crystal & case & method & remark & result \\
\hline
gaseous SiPh(OMe) & name: methoxo(phenyl)silicon & r2SCAN-D4//ωB97X-D3(BJ) & not checked against measurements & vertical IE 7.86 eV; adiabatic ionization potential 7.40 eV; vertical electron affinity EA_v 0.63 eV; adiabatic electron affinity 0.82 eV; VDE (anion) 0.90 eV \\
gaseous In(EtCp)Me2 & name: (ethylcyclopentadienyl)dimethylindium & B2GP-PLYP-D3(BJ)//ωB97X-D3(BJ) & not checked against measurements & vertical IE 7.78 eV; adiabatic ionisation potential (AIP) for forming the rearranged cation 7.16 eV; adiabatic electron affinity (AEA) for forming the rearranged anion 0.48 eV; vertical detachment energy (VDE) of the structurally rearranged anion 1.40 eV \\